Calculated properties

With PBEsol, we obtain for a (010)-oriented surface of zirconium titanium chromium nitride Zr<sub>2</sub>Ti<sub>2</sub>CrN<sub>5</sub> (Immm) (8.7 Å film) a γ<sub>surf</sub> of 1.38 J/m2. With PBE, we obtain for the (10-10) surface of NiAl (R-3m) (3.9 Å film) a γ<sub>surf</sub> of 1.57 J/m2. Calculations on the (0001) surface of CrSn2 (P6422) (7.4 Å film) with PBEsol yield a γ<sub>surf</sub> of 0.57 J/m2. With PBE, we obtain for a (110)-oriented surface of Ti-Nb-Ru compound TiNbRu<sub>2</sub> (P4/mmm) (8.6 Å film) a γ<sub>surf</sub> of 2.25 J/m2. With PBE, we obtain for a (001)-oriented surface of iridium cobalt germanide IrCoGe<sub>2</sub> (P2<sub>1</sub>) (14.4 Å film) (remark: doubtful: it includes the strain energy of another functional's geometry) a γ<sub>surf</sub> of 1.05 J/m2. Calculations on a (11-20)-oriented surface of Ga<sub>3</sub>Al<sub>2</sub>As<sub>4</sub>Sb (R3m) (8.2 Å film) with PET-MAD-S 1.6 (machine-learned potential) yield a γ<sub>surf</sub> of 0.66 J/m2. Calculations on a (110)-oriented surface of zincblende AlN (4.6 Å film) with r2SCAN (remark: doubtful: it includes the strain energy of another functional's geometry) yield a γ<sub>surf</sub> of 2.65 J/m2. Calculations on a (100)-oriented surface of Ir-Ni-Ga-Bi compound IrNiGaBi (Pmn2<sub>1</sub>) (3.9 Å film) with PET-OMat-S (machine-learned potential) yield a γ<sub>surf</sub> of 0.70 J/m2. Calculations on a (10-11)-oriented surface of Ag-Al compound AgAl (R-3m) (7.7 Å film) with PW91 yield a γ<sub>surf</sub> of 0.88 J/m2. Calculations on a (11-20)-oriented surface of HfSiC<sub>2</sub> (R3m) (6.6 Å film) with r2SCAN yield a γ<sub>surf</sub> of 1.69 J/m2. With MACE-MPA-0 (machine-learned potential), we obtain for a (110)-oriented surface of osmium ruthenium arsenide OsRuAs<sub>4</sub> (P2/m) (8.0 Å film) a γ<sub>surf</sub> of 1.21 J/m2. With rSCAN, we obtain for the (0001) surface of Sc2O3 (P-3m1) (22.2 Å film) (remark: doubtful: it includes the strain energy of another functional's geometry) a γ<sub>surf</sub> of 0.59 J/m2.